First-principles data

amorphous SiO2 with 4.1 Si-CH3 per nm², surface Si atom (bonded to 3 O, and to F of the adsorbate; 1.5 Å below the adsorbate-free surface's top heavy atom) beside reacted atomic F (bonded to the surface, from which CH3 came loose), coverage 0.69 per nm²
functional: r²SCAN on r²SCAN+rVV10 geometries
remark: one small patch, and a learned potential made the glass; other products may be lower
ground-state Bader charge of Si: 3.23 e
Bader charge on Si in the core-hole state, including the charge of the hole: 3.49 e

O interstitial in amorphous In-Ga-Zn-O (In:Ga:Zn = 5:1:3), relative to (1/2)O₂ with EF at the CB minimum, site whose relaxed q = 0 state is a peroxy group, bonds in Å: first O to Zn 1.97 and In 2.35, second O to In 2.11 and 2.16
functional: HSE
remark: a learned potential made the glass; not checked against measurements, and a related check on crystals missed; one site in one model
energy of formation for charge state 0: 1.21 eV
energy of formation for charge state -2: 0.09 eV

ferroelectric LiNbO3 (space group R3c), interstitial W
functional: HSE
nearest-neighbour W–O distance, charge state +4: 1.95 Å
nearest-neighbour W–O distance, charge state +1: 2.04 Å
nearest-neighbour W–O distance, charge state 0: 2.09 Å

reaction [CoF(H₂O)₅]⁺(aq) ⇌ [CoF(OH)(H₂O)₄](aq) + H⁺(aq)
functional: ωB97M-V/C-PCM//B3LYP-D4 with no outer waters and a literature proton hydration energy
remark: the same calculation in ωB97M-V/SMD missed its lab check
pKa (25 °C): 10.8

polar orthorhombic Hf₀.₅Zr₀.₅O₂ doped with 6.25% Al (cation-site basis) with both compensating (1.56%) and uncompensated (1.56%) vacancies on the O sites, unstressed, one Hf₁₅Zr₁₅Al₂O₆₂ special quasi-random structure, single-domain, long axis labelled 1, positive 3 along the polarization relative to the fluorite parent phase
functional: LDA
remark: not checked against measurements
stress-form piezoelectric constant (e33): -1.32 C m⁻²
stress-form piezoelectric constant (e31): -0.93 C m⁻²
stress-form piezoelectric constant (e32): -1.22 C m⁻²
stress-form piezoelectric constant (e15): -0.19 C m⁻²
stress-form piezoelectric constant (e24): 0.92 C m⁻²

CCO on O-precovered Rh(211) (5.6 O/nm²), lateral cell area: 1.07 nm²
functional: rev-vdW-DF2
remark: the search may have missed a lower arrangement of the layer
minimum adsorbate–surface C–Rh distance: 2.06 Å
d_C–C of the adsorbed species: 1.47 Å
d(C–O) in the adsorbate: 1.19 Å

elementary step CH₃CHCH₂* + * → CH₃CCH₂* + H* on tetragonal WSi₂(112) with Si termination
functional: harmonic transition-state theory on RPBE//rev-vdW-DF2
log10(k1/s⁻¹), forward step, T = 200 °C: -1.4
log10(k1/s⁻¹), forward step, T = 300 °C: 1.1
log10(k1/s⁻¹), forward step, T = 400 °C: 2.9
log₁₀(k_−1/s⁻¹), reverse step, per site with θ = 1 for each reacting adsorbate, T = 300 °C: -2.3
log10 of the probability of reaction per surface impingement from the gas at 300 °C: -12.3

*Mo(N(CH₃)₂)2 → *Mo(N(CH₃)₂) + *N(CH₃)₂ over Mo(321)
functional: RPBE//rev-vdW-DF2
transition-state energy relative to the adsorbed reactant: 0.37 eV

aqueous oxidation of the Si-Si bond of Si(SiH3)(CH3)(OH)-SiH3 (a cluster model of silicon with carbon) by peracetic acid, with 3 extra water molecules treated explicitly, 1 mol L⁻¹ etchant, oxidation via a multistep mechanism
functional: r²SCAN-D4/SMD//B3LYP-D4
remark: this method missed its lab check; the change with temperature is unreliable
base-10 logarithm of the per-bond Eyring rate in s⁻¹ at 80 °C and an etchant concentration of 1 mol L⁻¹: -2.5

AlN(0001) with a 3:4 ratio of adsorbed F to top-layer Al, Hf atom (bonded to 4 Cl, and to 2 F of the surface) of intact adsorbed HfCl4, adsorbed at an areal density of 1.00/nm²
functional: r²SCAN ΔSCF on r²SCAN+rVV10 geometries
remark: not checked against measurements; the slab has an unscreened polarization field; a bond of the surface opens; less sure for a transition metal in a compound
Hf 4f7/2 binding energy shift relative to Hf bonded to 4 Cl in gas-phase HfCl₄: -0.29 eV
initial-state contribution to the hafnium 4f7/2 chemical shift from hafnium with 4 bonded chlorine neighbours in HfCl₄ vapour: 0.73 eV
screening contribution to the Hf 4f7/2 binding energy shift with respect to Hf bound to 4 Cl atoms in gaseous HfCl₄: -1.02 eV

the reaction Al(CH3CH(CH2)CH3)(Cp)* → Al(Cp)* + CH3CH(CH2)CH3* on Al-terminated Al3Ta(110)
functional: RPBE//rev-vdW-DF2
remark: an earlier saddle may be higher
transition-state energy relative to the adsorbed reactant: 0.50 eV

pyrrole adsorbed on 4H-SiC(0001), with one OH on each top Si atom, adsorbed as the whole molecule, 1.02 per square nanometre
functional: r²SCAN+rVV10
remark: an idealized termination
shortest H-bond distance r(H···N), surface O-H donor: 2.23 Å

amorphous In-Ga-Zn oxide (In:Ga:Zn = 4:1:1), O atom (neighbours In at 2.08 Å (which has 5 O), In at 2.16 Å (6 O), In at 2.17 Å (6 O), In at 2.50 Å (6 O)), defect-free, quenched sample 2, 1 eV broadening, energy scale calibrated to ZnO's measured peak
functional: LAK with a full core hole on r²SCAN geometries
remark: not checked against measurements; a learned potential made the glass
peak absorption cross section at the oxygen K edge (1st peak out of 2): 0.94 Mb
O K-edge XAS peak cross-section (peak 2 of 2): 0.71 Mb

cobalt at a Σ7 (0001) twist boundary in hexagonal close-packed ruthenium, dopant on Ru site, 2.26 dopant atoms/nm²
functional: r²SCAN
minimum Co-Ru distance: 2.42 Å
Bader charge of the Co solute: 0.23 e
extra boundary-normal displacement of the grains compared with the clean boundary (positive = expansion): -0.03 Å

hexagonal GaN (P63mc) with Te substituting for 2.78% of the N atoms (1.2×10²¹ cm⁻³), periodic neutral impurities, r2SCAN lattice of the undoped host, spin-orbit coupling neglected
functional: LAK on r²SCAN geometries
remark: not checked against measurements
Fermi energy EF above the conduction-band minimum (CBM): 1.242 eV

gas-phase reaction e + TaF₅(PH₃) → TaF₄(PH₃) + F⁺ + 2e
functional: PBE0-D3(BJ)//ωB97X-D3(BJ)
remark: not checked against measurements
0 K thermochemical limit for the reaction: 23.46 eV

amorphous InGaZnO₄ (a-InGaZnO₄), O atom (neighbours Ga at 1.89 Å (which has 4 O), Ga at 2.04 Å (5 O), Zn at 2.08 Å (4 O), Zn at 2.16 Å (4 O); 3.71 Å from the defect) at an O vacancy (charge +2; the missing O was bonded to 1 Ga and 2 Zn; nearest metals Zn at 2.3 Å, Zn at 3.0 Å, Ga at 3.4 Å, Zn at 3.5 Å and Ga at 3.6 Å)
functional: LAK on r²SCAN geometries
remark: such values missed their lab check; a learned potential made the glass; includes a lasting rearrangement of the glass; the sign means little, as η is near 1
¹⁷O quadrupole coupling C_Q (eQV_zz/h): 2.52 MHz
EFG asymmetry parameter η: 0.83

NiCl₂(10-14) facet, reaction Ni* + 2 Cl* + SMe2(g) → Ni vacancy + NiCl2(SMe2)(g) at a top Ni atom (originally bonded to 5 Cl), A = 1.44 nm² per surface cell
functional: HSE06-D3(BJ)//r²SCAN+rVV10
remark: not checked against measurements
overall reaction energy per removed atom: 2.13 eV

OH-terminated m-HfO₂(-111) (terminal OH: 2.3 nm⁻², bridging OH: 2.3 nm⁻²), surface Hf atom (bonded to 6 O, and to O of the adsorbate; 1.5 Å below the adsorbate-free surface's top heavy atom) beside the adsorbed product of the step O-H* + Hf(MeCp)2Me(OMe) → O-Hf(MeCp)2(OMe)* + CH4, adsorbed at an areal density of 0.76/nm²
functional: r²SCAN ΔSCF on r²SCAN+rVV10 geometries
remark: its lab check passed, but had no case like this; the product may have lower forms; less sure for a transition metal in a compound
ΔBE(Hf 4f7/2) vs. the substrate peak: 0.18 eV
Hf 4f7/2 core-level shift excluding final-state screening, relative to the same line of the substrate: 0.13 eV
ΔBE_final(Hf 4f7/2) vs. substrate peak: 0.05 eV

tetragonal (P42/nmc) ZrO2, stress-free
functional: RPA@r²SCAN on r²SCAN+rVV10 geometries
remark: the same calculation in r2SCAN+rVV10 missed its lab check
relative energy with respect to the ferroelectric Pca2_1 phase: 24.3 meV per formula unit

bcc Mo(110) / about 7 Å of melt-quenched MoO2 / hcp Ru(0001) junction, the lowest in energy of 3 small samples, listed from the bottom up, matched at 14:15 surface cells, strained by up to 1.4%, each crystal's close-packed rows turned from the last one's by 11°
functional: RPBE
remark: the same calculation in r2SCAN missed its lab check; a learned potential made the glass; the film has reacted with the leads
unrelaxed work of separation at the weakest rigid cut: 1.49 J/m²
relaxed work of separation at the weakest rigid cut: 0.32 J/m²
rigid-cut work of separation, lower Mo/MoO₂: 6.82 J/m²
rigid work of separation between the MoO₂ and the upper Ru: 4.03 J/m²

antiparallel HfS₂/H-MoTe₂ heterobilayer with AbA BaC stacking (HfS₂ on top), sites labeled bottom to top, uppercase for anions and lowercase for cations, strained to the same lattice parameter
functional: optB86b-vdW
remark: not checked against measurements; rough, as the gap is nearly or fully closed
potential step ΔV (upper minus lower vacuum): -294.3 mV
interlayer shear mode (SM) frequency for rigid layers: 12.4 1/cm
interlayer breathing mode frequency in the rigid-layer approximation: 28.3 1/cm

gas-phase reaction GaCl2(NHEt) → GaCl2(NH2) + C2H4
functional: ωB97M-V//PBE0-D3(BJ)
remark: not checked against measurements
ΔH^‡(298 K), single step: 317.6 kJ/mol
Gibbs free energy of activation at 298 K and 1 bar (one step): 318 kJ/mol
Gibbs free energy of activation at 500 K and 1 bar (one step): 318 kJ/mol
Gibbs free energy of activation at 700 K and 1 bar (one step): 318 kJ/mol

monoclinic (P21/c) Hf0.5Zr0.5O2 with Nb on 6.25% of the cation sites and N on 3.12% of the anion sites, stress-free, one quasi-random Hf15Zr15Nb2O62N2 cell
functional: GGA-PBEsol
remark: not checked against measurements
relative energy with respect to the ferroelectric Pca2_1 phase: -63.4 meV per formula unit